cubic perovskite calcium zirconate; optB88-vdW (remark: doubtful: the result may have an error that comes from the set-up or the analysis); lowest zone-center optical phonon frequency (negative if imaginary): -134.1 cm⁻¹
cubic SrZn2In intermetallic [F-43m, no. 216]; rSCAN (remark: doubtful); mean Fermi velocity ⟨vF⟩: 10.37 10⁵ m/s
tetragonal Cs2HgS2 (cesium mercury sulfide) [I4/mmm, no. 139]; SCAN; CBM effective mass: 0.52 m0
monoclinic Ir3Ni2 intermetallic [C2/m, no. 12]; LDA; volume per atom: 12.4 Å³/atom
Rb2VF4 [I4/mmm], -0.5% biaxial strain in the (001) plane; LC-ωPBE; net magnetization: 0.00 μB per atom
trigonal ordered Ba0.5Sr0.5CdOS [P3m1, no. 156]; r²SCAN; static dielectric constant κ: 10.6
monoclinic ordered AlSb0.6As0.4 [Cm, no. 8]; BEEF-vdW; hole effective mass mh* harmonically averaged over directions: 0.193 m0
tetragonal Mg4TiAg intermetallic [P4/mmm, no. 123]; GGA-PBEsol; electronic DOS in a window of about ±0.2 eV centered on the Fermi energy: 0.638 states/eV per atom; arithmetic mean of the Voigt and Reuss shear moduli: 32.59 GPa; Hill-averaged Young's modulus: 81.79 GPa; second-order elastic constant C11: 92.38 GPa; second-order elastic constant C12: 35.57 GPa; second-order elastic constant C13: 47.08 GPa
In2Ga3As2Sb3 [Imm2]; PET-MAD-S 1.6 (machine-learned potential); lowest zone-center optical phonon frequency (negative if imaginary): 38.79 cm⁻¹
triclinic ScBi2SbS6 [P1, no. 1], +2.4% strain applied along the [001] axis; r²SCAN; E(ε) − E(0): 2.064 meV atom⁻¹; uniaxial normal stress (compression negative): 1.015 GPa
Ca2PdPtN2 [Pmmm]; HSE (remark: doubtful: it includes the strain energy of another functional's geometry); heat of formation: -0.59 eV per atom
hexagonal potassium phosphide [P6_3/mmc, no. 194], biaxially strained by +1.2% in the (0001) plane; GGA-PBEsol; E(ε) − E(0): 1.104 meV atom⁻¹; average in-plane stress (tensile positive): 0.447 GPa
tetragonal AgBTe2 [I-42d, no. 122]; r2SCAN+rVV10; heat of formation: 0.15 eV per atom
cubic Ca6GeO8 [Fm-3m, no. 225]; r²SCAN; calculated minimum direct band gap: 3.240 eV
trigonal lithium aluminum disulfide [P3m1, no. 156]; LDA; hole effective mass mh* harmonically averaged over directions: 0.807 m0
monoclinic ordered Cd0.5Zn0.5Se [Cm, no. 8]; PET-OMAD-S (machine-learned potential) (remark: without LO-TO splitting); highest phonon wavenumber at q = 0 (without LO–TO splitting): 214 cm⁻¹